Compound & Space group & System & Method & Remark & Result \\
\hline
amorphous InGaZnO4 & - & O atom (bonded to 1 In, 1 Ga and 1 Zn; 3.90 Å from the defect) at interstitial H (charge +1; as a hydroxyl; nearest metals Zn at 2.5 Å, Ga at 2.5 Å, In at 2.6 Å, Zn at 2.6 Å and In at 2.9 Å) & LAK on r2SCAN geometries & such values missed their lab check; a learned potential made the glass; includes a lasting rearrangement of the glass; the sign means little, as η is near 1 & quadrupole coupling C_Q of ¹⁷O 3.34 MHz \\
HF/AcOH-induced Si–O scission in SiF$_{3}$-OSi(OH)$_{3}$ (a cluster mimicking SiO$_{2}$) in aqueous medium & - & 3 further explicit waters, etchant at 1 mol/L, its parts already together, associative path & r2SCAN-D4/SMD//B3LYP-D4 & this method missed its lab check & Gibbs energy barrier at 25 °C (largest rise from the reactants or any minimum reached first) 19.4 kJ/mol; log10 of the Eyring rate per bond in s⁻¹ (25 °C, 1 mol/L of preassociated etchant) 9.4 \\
bare Ru(0001) & - & reaction Mo(C6H6)2 → C12H11Mo* + H* (by C-H scission), 1.01 nm² cell, gas at 10 Pa & transition-state theory on r2SCAN+rVV10 & this method missed its lab check on sticking probabilities; crowded by its periodic images; the adsorbed molecule has a nearly broken bond & Arrhenius activation energy of the reaction from the adsorbed state (250 °C) 0.97 eV; log10 of the prefactor of the reaction from the adsorbed state in s⁻¹ (250 °C) 13.9; log10 of the rate constant of the reaction from the adsorbed state in s⁻¹ (250 °C) 4.6 \\
Mo & Im$\bar{3}$m & isolated 2.9 nm thick (110) slab, 13 atomic layers & RPBE on rescaled r2SCAN geometries & this method missed its lab check on elements' work functions & work function 4.39 eV \\
La-doped wurtzite AlN (8.33% of cations replaced), dopants in full columns along [0001] & - & stress-free, Al44La4N48 cell, single domain & HSE06 & the same calculation in r2SCAN+rVV10 missed its lab check & piezoelectric constant d33 3.7 pm/V; piezoelectric constant d31 -1.8 pm/V; piezoelectric constant d15 -4.9 pm/V; piezoelectric constant d33,f of a clamped film (along c) 2.74 pm/V \\
clean α-Al$_{2}$O$_{3}$(0001) & - & surface Al atom (bonded to 3 O, and to 2 Cl of the adsorbate; 0.5 Å above the adsorbate-free surface's top heavy atom) beside reacted Si2Cl6 (split into Cl5Si2 (on Al and O) and Cl (on Al)), coverage 0.73 per nm² & r2SCAN on r2SCAN+rVV10 geometries & other products may be lower & Bader charge of Al (ground state) 2.47 e; Bader charge of Al (with the core hole, counting its charge) 2.80 e \\
H/Si(100)-(2×1) (1 H per dimer atom, then H → F at 3.4 nm⁻²) & - & recoil ejection of F from the surface, kick along the outward normal to the F atom, which has 1 F-Si bond to the surface and is outermost, 1.18 nm² cell at 0 K & r2SCAN molecular dynamics & not checked against measurements & outward kinetic energy left to the F once it has escaped (estimated after a recoil of 6.824 eV) 0.16 eV; outward kinetic energy left to the F once it has escaped (estimated after a recoil of 8.421 eV) 2.05 eV \\
the gas-phase reaction InCl2(NEt2) → InHCl2 + EtN=CHMe & - & - & ωB97M-V//PBE0-D3(BJ) in PySCF & not checked against measurements & reaction enthalpy at 298 K 73.2 kJ/mol \\
amorphous HfO$_{2}$ with 6.7 OH/nm² & - & reaction O-H* + HfCp2Me2 → O-Hf(C5H5)2Me* + CH4 (HfCp2Me2 = bis(cyclopentadienyl)dimethylhafnium) at a full inhibitor layer of acetic acid (bound by AcOH + OH* → C2H3O2* + H2O; 6.7 per nm²), less one molecule per cell,, 1.19 nm² cell, gas at 10 Pa & transition-state theory on ωB97M-V//r2SCAN+rVV10 & not checked against measurements; a surface atom is drawn up, over an unknown barrier; one patch of a glass that a learned potential made; with estimated vibrations & Arrhenius activation energy of desorption of the gaseous product (250 °C) 0.16 eV; log10 of the rate constant of desorption of the gaseous product in s⁻¹ (250 °C) 11.4 \\
SiFCH3* → SiCH3* + F* on Ir(111) & - & - & RPBE//rev-vdW-DF2 & - & activation barrier from the adsorbed reactant 1.13 eV \\
monoclinic ZrO2 & P21/c & interstitial H next to interstitial H, charge +1, spin 1/2, about C1 symmetry, nucleus: Zr with 7 O at 2.13 to 2.25 Å and 1 H at 2.39 Å, with the most spin & DD-PBE0 on HSE06 geometries & not checked against measurements; this charge is never the stable one & quadrupole coupling eQVzz/h of ⁹¹Zr -14.5 MHz \\
GaAs & F$\bar{4}$3m & in compression along [111], other stresses relaxed & PBEsol & - & true compressive stress (at 12% compressive strain) 15.1 GPa; true compressive stress (at 14% compressive strain) 17.2 GPa; true compressive stress (at 16% compressive strain) 18.7 GPa; true compressive stress (at 18% compressive strain) 19.5 GPa \\
initially bare RuAl(110), after adsorbing 8.0 H per nm² & - & 1.00 nm² cell & r2SCAN+rVV10 & r2SCAN+rVV10's magnetism here may be an artefact & mean Bader charge (added H bonded to 1 Al and 2 Ru) -0.42 e; mean H-Ru bond length (added H bonded to 1 Al and 2 Ru) 1.826 Å; mean H-Al bond length (added H bonded to 1 Al and 2 Ru) 1.976 Å \\
Ta$_{2}$C & P$\bar{3}$m1 & V$_{Ta}$ migration, self-diffusion, rich limits set by the pure elements or spontaneous vacancies, ignoring other compounds & RPBE on r2SCAN geometries & the same calculation in r2SCAN missed its lab check; diffusion in real samples may be far faster & activation energy of diffusion with equilibrium vacancies (Ta-rich) 8.17 eV; activation energy of diffusion with equilibrium vacancies (C-rich) 7.18 eV \\
Cu & Fm-3m & randomly placed interstitial N atoms, 2.9 per 100 lattice sites & PBEsol & - & typical distance from N to the nearest N 4.28 Å; typical distance from N to the nearest Cu 1.90 Å; typical distance from Cu to the nearest Cu 2.48 Å \\
third intermediate in the aqueous cleavage of the Si-N bond of SiF3-NHSiH3 (a cluster model of silicon nitride) by H2F3⁻ & - & 3 further explicit waters, etchant at 1 mol/L, associative path; at this point: adduct & ωB97M-V/SMD//B3LYP-D4 & - & Si-N Wiberg bond order (bond to the leaving group) 0.43; intrinsic atomic orbital charge on the central Si 1.98 e; intrinsic atomic orbital charge on the leaving N -0.94 e; Si-O Wiberg bond order (new bond) 0.44 \\
hydroxylated anatase TiO2(001), with 4.7 terminal OH per nm² & - & surface O atom (bonded to Ti, and to Zn of the adsorbate; accepting an H bond from O; 0.1 Å below the adsorbate-free surface's top heavy atom) beside the adsorbed product of the step O-H* + ZnEt2 → O-ZnEt* + C2H6, coverage 0.78 per nm² & r2SCAN on r2SCAN+rVV10 geometries & the real surface's full reconstruction is left out; the product may have lower forms & Bader charge of O (ground state) -1.12 e; Bader charge of O (with the core hole, counting its charge) -0.71 e \\
gaseous Ru(NMe2)3 & - & name: tris(dimethylamido)ruthenium & ωB97X-D3(BJ) & - & Ru-N distance (center to ligand) 1.867 Å; N-Ru-N angle 120 degrees \\
O$_{2}$(ads) on TiSi$_{2}$(021) (C49 structure, Si termination, a < c < b) & - & - & rev-vdW-DF2 & some starts fell apart, so it may be short-lived & shortest bond from adsorbate O to surface Si 1.70 Å; shortest bond from adsorbate O to surface Ti 1.89 Å; O-O bond length within the adsorbate 1.47 Å \\
uncharged aqueous species [WO(O$_{2}$)$_{2}$(H$_{2}$O)$_{2}$] & - & distorted pentagonal bipyramidal, singlet, ligand bound by 4 O; ligand, in any protonation state: peroxide & B3LYP-D4/C-PCM with no outer waters & - & O-H bond length of the most positive H 0.975 Å; zero-point energy 170.1 kJ/mol; coordination number of W 7 \\
aqueous C3H3NS & - & singlet; ligand, in any protonation state: thiazole & ωB97M-V/SMD//B3LYP-D4 with no outer waters & - & intrinsic atomic orbital charge on the most negative donor atom -0.42 e \\
O vacancy in the vicinity of the a-InGa$_{3}$Zn$_{2}$O$_{8}$/a-HfO$_{2}$ interface & - & 0.7 Å into the amorphous InGa3Zn2O8 from interface 1, at a site bonded to 1 Ga + 1 Hf + 1 Zn & TASK & one site in one model; shallow levels aren't counted; a nearby site is lower; a lower state of another sort isn't counted; a lower structure may be missing & stable charge with the Fermi level at the VBM of amorphous InGa3Zn2O8 2 e; stable charge with the Fermi level at the CBM of amorphous InGa3Zn2O8 0.00 e \\
single Co atom on freestanding 1H-MoTe$_{2}$ monolayer with one Te vacancy in the top Te layer & - & - & rev-vdW-DF2 on r2SCAN+rVV10 geometries & not checked against measurements; assumes that the spin changes freely; this method shows no barrier at that structure & barrier to pass through the sheet from where it lands (from below) -0.04 eV \\
the aqueous cleavage of the Si-Si bond of SiH2(SiH3)-SiH3 (a cluster model of silicon) by water (helped by ethylenediamine) & - & 3 further explicit waters, etchant at 1 mol/L, associative path & r2SCAN-D4/SMD//B3LYP-D4 & this method missed its lab check; the change with temperature is unreliable & log10 of the Eyring rate per bond in s⁻¹ (80 °C, 1 mol/L of etchant) 0.4 \\